First-principles data

When Au2HgP2 (Cmcm) is calculated with r²SCAN+rVV10, the density is 10.57 g/cm³, the energy above competing phases is -72 meV/atom, the cohesive energy is 3.26 eV/atom and the states at Fermi level is 0.01 per eV per atom. When BaAuBi (F-43m) is calculated with r²SCAN+rVV10, the density is 9.13 g/cm³, the energy above competing phases is 167 meV/atom, the cohesive energy is 3.61 eV/atom and the states at Fermi level is 0.02 per eV per atom. When ErSeI (Pmmn) is calculated with PBE, the density is 5.16 g/cm³ and the energy above competing phases is -16 meV/atom. When Y3NCl6 (P-1) is calculated with r²SCAN+rVV10, the density is 3.38 g/cm³, the energy above competing phases is 26 meV/atom and the cohesive energy is 5.14 eV/atom.